optB86b-vdW gives Pd [Fm-3m] a N(E) within ~0.2 eV of EF of 2.115 states/eV per atom and an average Fermi velocity of 2.918 10⁵ m/s.
DFT (LDA) gives Na2ReI6 [R-3] a magnetic moment of 0.3 μB/atom.
DFT (PBEsol) predicts that C substituting for N in Ge3N4 [I-43d] (1 in 16) has a total magnetic moment per cell of 0.999 μ_B and a largest local magnetic moment (spin contribution) of 0.355 μ_B.
DFT (PBE) predicts that neutral antisite iridium on the boron sublattice (next to 1 Cu, 4 Ir and 2 Pd) in monoclinic B2CuIr2Pd [Cc] (relative to the pure elements, supercell of 24 atoms) has a formation enthalpy of 5.2 eV.
CHGNet 0.3.0 (machine-learned potential) predicts that an isolated sheet of B3NP2 (remark: doubtful: the cell and its end members may not have kept one structure) has an alloy formation energy referenced to the corresponding BN and BP sheets of 224.0 meV per atom.
DFT (LDA) gives a neutral Si vacancy (site 3 of 4) in Si4Ge3Sn [Pmm2] (32-atom cell, from the pure elements) (remark: doubtful) a formation enthalpy of 2.6 eV.
rSCAN gives a (110)-oriented surface of cubic CNb [F-43m] (film thickness 8.6 Å) a work function Φ of 4.1 eV. Experimentally, CNb (Fm-3m) has a work function of 3.8 eV.
optB88-vdW gives cubic ordered InSb0.75As0.25 [P-43m] a B0 of 39 GPa.
DFT (PBE) predicts that a (001)-oriented surface of cubic Ni [Fm-3m] (film thickness 5.2 Å) has a work function Φ of 5.0 eV. Measurements on it find a work function of 5.22 eV ((001) face).
WC gives a (001)-oriented surface of orthorhombic CoFe [Cmme] (film thickness 7.9 Å) a surface energy σ of 3.1 J/m^2.
SevenNet-l3i5 (machine-learned potential) gives fluorine-site hydrogen in wurtzite FLi (substitution level 1/18) a substitution energy of 5.6 eV.
DFT (PBE) predicts that a (11-20)-oriented surface of rhombohedral ordered Sn0.5Si0.5C [R3m] (film thickness 6.7 Å) has an ionisation energy of 5.0 eV.
PBE0 gives Hf2ZrSe6 [P-3m1] a computed largest eigenvalue gap in the neighborhood of the Fermi level of 1.440 eV and a computed occupied-unoccupied gap of 1.440 eV.
DFT (LDA) predicts that As substituting for Si (site 1 of 4) in W3MoSi8 [P2/m] (12.5% As) has a N(E) within ~0.4 eV of EF of 0.210 states/eV per atom.
PBE+D3(BJ) gives a sheet of CuSnO2 [P4mm] (2 layers) (remark: doubtful) a N(E) within ~0.2 eV of EF of 0.320 states/eV per atom.
SevenNet-0+D3(BJ) (machine-learned potential) gives the (001) surface of Mg3Zn2O5 [Immm] (15.1 Å film) a surface energy σ of 2.0 J/m^2.